First-principles data

IGZO [#10], Ag substitutional on Ga (Ag$_{Ga}$), net charge -2, row-wise ordering of Ga and Zn atoms | r²SCAN (remark: such values missed their lab check) | O 1s XPS binding energy shift from the pristine host (initial-state approximation, one atom 2.2 Å away from the defect center) -1.09 eV | O 1s ΔBE (initial state, defective minus perfect crystal, 3-atom average at 2.3 Å from the defect center) -1.39 eV | O 1s XPS binding energy shift from the pristine host (initial-state approximation, one atom 2.6 Å away from the defect center) -1.23 eV | O 1s XPS binding energy shift from the pristine host (initial-state approximation, one atom 4.1 Å away from the defect center) -1.03 eV
monoclinic zirconium dioxide [#14], Si substitutional on Zr adjacent to interstitial F (Si$_{Zr}$–F$_{i}$), q = -1 | r²SCAN (remark: such values missed their lab check) | O 1s XPS binding energy shift from the pristine host (initial-state approximation, one atom 4.4 Å away from the defect center) -0.44 eV
α-quartz SiO2 [P3221], Sn on Si's site, charge 0 | r²SCAN (remark: such values missed their lab check) | O 1s ΔBE (initial state, defective minus perfect crystal, 4-atom average at 1.9 Å from the defect center) 0.03 eV | mean O 1s BE shift vs. defect-free bulk in the initial-state approximation (4 atoms 3.5 Å from the defect centre, lower-valued of 2 groups at this distance) 0.07 eV | initial-state O 1s core-level binding energy shift relative to the pristine crystal, averaged over 2 atoms at 3.5 Å from the defect center (higher value of 2 inequivalent site types at that distance) 0.11 eV | O 1s XPS binding energy shift from the pristine host (initial-state approximation, one atom 4.0 Å away from the defect center) -0.04 eV
bixbyite indium(III) oxide, C substitutional on O adjacent to a Ge substitutional on In (C$_{O}$–Ge$_{In}$), charge state +3, at the In site coordinated by 6 O at 2.13–2.23 Å | r²SCAN (remark: such values missed their lab check) | O 1s XPS binding energy shift from the pristine host (initial-state approximation, one atom 2.1 Å away from the defect center) 1.38 eV | initial-state ΔE$_B$(O 1s), defective minus perfect crystal, for a single atom 2.3 Å from the defect centre (lower signed value of 2 site types there) 0.99 eV | initial-state O 1s core-level shift (CLS, binding-energy scale) from pristine bulk for one atom in the shell 2.3 Å from the defect center, higher in value of the shell's 2 site classes 3.16 eV | O 1s XPS binding energy shift from the pristine host (initial-state approximation, one atom 2.4 Å away from the defect center) 1.61 eV | O 1s XPS binding energy shift from the pristine host (initial-state approximation, one atom 2.6 Å away from the defect center) 3.29 eV | O 1s XPS binding energy shift from the pristine host (initial-state approximation, one atom 3.7 Å away from the defect center) 1.10 eV
HZO [#7], N substitutional on O adjacent to a vacancy on the O sublattice (N$_{O}$–V$_{O}$), polar orthorhombic polymorph, Hf/Zr ordered on alternate (001) planes, net charge +1, on O sites with coordination shells [2 Hf at 2.04–2.13 Å + 1 Zr at 2.17 Å] and [2 Hf at 2.13–2.25 Å + 2 Zr at 2.13–2.26 Å] | r²SCAN (remark: such values missed their lab check) | O 1s XPS binding energy shift from the pristine host (initial-state approximation, one atom 2.5 Å away from the defect center) 0.09 eV | O 1s ΔBE (initial state, defective minus perfect crystal, 2-atom average at 2.7 Å from the defect center) 0.09 eV | O 1s XPS binding energy shift from the pristine host (initial-state approximation, one atom 2.8 Å away from the defect center) 0.21 eV | O 1s XPS binding energy shift from the pristine host (initial-state approximation, one atom 2.9 Å away from the defect center) 0.40 eV | initial-state ΔE$_B$(O 1s), defective minus perfect crystal, for a single atom 3.2 Å from the defect centre (lower signed value of 2 site types there) 0.25 eV | initial-state O 1s core-level shift (CLS, binding-energy scale) from pristine bulk for one atom in the shell 3.2 Å from the defect center, higher in value of the shell's 2 site classes 0.48 eV
β-Ga2O3 [C2/m], W on Ga's site, charge +3, on the Ga site with 6 O at 1.94 to 2.07 Å | r²SCAN (remark: such values missed their lab check) | initial-state ΔBE(O 1s) w.r.t. perfect crystal (one atom at r = 1.9 Å from defect center, 3rd highest value of 3 site types at this r) 1.83 eV | oxygen 1s initial-state chemical shift in binding energy, referenced to the perfect lattice, for the atom with the 2nd highest value among 3 distinct kinds lying 1.9 Å from the centre of the defect 2.36 eV | oxygen 1s initial-state chemical shift in binding energy, referenced to the perfect host and averaged over the 2 atoms in the highest-valued of 3 distinct sets located 1.9 Å from the centre of the defect 2.70 eV | O 1s ΔBE (initial state, defective minus perfect crystal, 2-atom average at 2.0 Å from the defect center) 1.74 eV | O 1s XPS binding energy shift from the pristine host (initial-state approximation, one atom 3.4 Å away from the defect center) 1.14 eV
disilicon dinitride oxide [#36], P substitutional on Si adjacent to interstitial H (P$_{Si}$–H$_{i}$), q = -2 | r²SCAN (remark: such values missed their lab check) | O 1s XPS binding energy shift from the pristine host (initial-state approximation, one atom 4.2 Å away from the defect center) -1.55 eV | N 1s XPS binding energy shift from the pristine host (initial-state approximation, one atom 4.3 Å away from the defect center) -1.57 eV
baddeleyite-type hafnia, Ir substitutional on Hf (Ir$_{Hf}$), q = -1 | r²SCAN (remark: such values missed their lab check) | initial-state ΔE$_B$(O 1s), defective minus perfect crystal, for a single atom 2.0 Å from the defect centre (lower signed value of 2 site types there) 0.14 eV | initial-state O 1s core-level shift (CLS, binding-energy scale) from pristine bulk for one atom in the shell 2.0 Å from the defect center, higher in value of the shell's 2 site classes 0.32 eV | initial-state ΔE$_B$(O 1s), defective minus perfect crystal, for a single atom 2.1 Å from the defect centre (lower signed value of 2 site types there) -0.12 eV | initial-state O 1s core-level shift (CLS, binding-energy scale) from pristine bulk for one atom in the shell 2.1 Å from the defect center, higher in value of the shell's 2 site classes 0.16 eV | initial-state ΔE$_B$(O 1s), defective minus perfect crystal, for a single atom 2.2 Å from the defect centre (lower signed value of 2 site types there) -0.26 eV | initial-state O 1s core-level shift (CLS, binding-energy scale) from pristine bulk for one atom in the shell 2.2 Å from the defect center, higher in value of the shell's 2 site classes -0.14 eV
cassiterite (tin dioxide), In substitutional on Sn adjacent to a vacancy on the O sublattice (In$_{Sn}$–V$_{O}$), q = +1 | r²SCAN (remark: such values missed their lab check) | O 1s XPS binding energy shift from the pristine host (initial-state approximation, one atom 2.1 Å away from the defect center) 0.63 eV | O 1s ΔBE (initial state, defective minus perfect crystal, 2-atom average at 2.3 Å from the defect center) 0.11 eV | O 1s XPS binding energy shift from the pristine host (initial-state approximation, one atom 2.5 Å away from the defect center) -0.10 eV | O 1s ΔBE (initial state, defective minus perfect crystal, 2-atom average at 3.1 Å from the defect center) 0.68 eV | initial-state ΔE$_B$(O 1s), defective minus perfect crystal, for a single atom 3.2 Å from the defect centre (lower signed value of 2 site types there) -0.11 eV | initial-state O 1s core-level binding energy shift relative to the pristine crystal, averaged over 2 atoms at 3.2 Å from the defect center (higher value of 2 inequivalent site types at that distance) 0.56 eV
alpha-aluminum oxide [#167], C substitutional on O adjacent to interstitial H (C$_{O}$–H$_{i}$), q = +3 | r²SCAN (remark: such values missed their lab check) | O 1s XPS binding energy shift from the pristine host (initial-state approximation, one atom 1.7 Å away from the defect center) 3.44 eV | O 1s XPS binding energy shift from the pristine host (initial-state approximation, one atom 1.9 Å away from the defect center) 3.62 eV | initial-state ΔE$_B$(O 1s), defective minus perfect crystal, for a single atom 2.4 Å from the defect centre (lower signed value of 2 site types there) 1.13 eV | initial-state O 1s core-level shift (CLS, binding-energy scale) from pristine bulk for one atom in the shell 2.4 Å from the defect center, higher in value of the shell's 2 site classes 1.24 eV | O 1s XPS binding energy shift from the pristine host (initial-state approximation, one atom 2.7 Å away from the defect center) 1.54 eV | O 1s XPS binding energy shift from the pristine host (initial-state approximation, one atom 2.8 Å away from the defect center) 1.32 eV
magnesium oxide [#225], Al substitutional on Mg adjacent to interstitial H (Al$_{Mg}$–H$_{i}$), q = 0 | r²SCAN (remark: such values missed their lab check) | O 1s XPS binding energy shift from the pristine host (initial-state approximation, one atom 0.9 Å away from the defect center) -0.62 eV | O 1s ΔBE (initial state, defective minus perfect crystal, 2-atom average at 2.2 Å from the defect center) 0.37 eV | O 1s XPS binding energy shift from the pristine host (initial-state approximation, one atom 2.5 Å away from the defect center) -0.57 eV | O 1s ΔBE (initial state, defective minus perfect crystal, 2-atom average at 3.0 Å from the defect center) 0.26 eV | O 1s ΔBE (initial state, defective minus perfect crystal, 2-atom average at 3.4 Å from the defect center) -0.80 eV | O 1s XPS binding energy shift from the pristine host (initial-state approximation, one atom 3.6 Å away from the defect center) 0.58 eV
C-type yttria, vacancy on the O sublattice adjacent to a vacancy on the Y sublattice (V$_{O}$–V$_{Y}$), charge state -1, at the Y site coordinated by 6 O at 2.25–2.33 Å | r²SCAN (remark: such values missed their lab check) | initial-state ΔE$_B$(O 1s), defective minus perfect crystal, for a single atom 2.6 Å from the defect centre (lower signed value of 2 site types there) -0.96 eV | initial-state O 1s core-level shift (CLS, binding-energy scale) from pristine bulk for one atom in the shell 2.6 Å from the defect center, higher in value of the shell's 2 site classes -0.66 eV | O 1s XPS binding energy shift from the pristine host (initial-state approximation, one atom 3.0 Å away from the defect center) -1.06 eV | O 1s XPS binding energy shift from the pristine host (initial-state approximation, one atom 3.2 Å away from the defect center) -1.12 eV | O 1s XPS binding energy shift from the pristine host (initial-state approximation, one atom 3.5 Å away from the defect center) 0.21 eV | initial-state ΔBE(O 1s) w.r.t. perfect crystal (one atom at r = 3.7 Å from defect center, 3rd highest value of 3 site types at this r) -1.02 eV